Calculated properties

Within r²SCAN, the (031) facet of NbZr4Si4 [Pnma, orthorhombic] is found to have a surface energy per unit area of 2.04 J/m².

The (01-16) surface of MoB2S4 [P3m1] was studied in r2SCAN+rVV10 (remark: may be polar), where its surface energy per unit area equals 0.88 J/m².

Within r2SCAN+rVV10, the (321) facet of La4Te3 [I-43d, cubic] is found to have a surface energy per unit area of 0.97 J/m².

Within r²SCAN, the (010) facet of RuNi2Ta [Cmcm, orthorhombic] is found to have a surface energy per unit area of 2.57 J/m².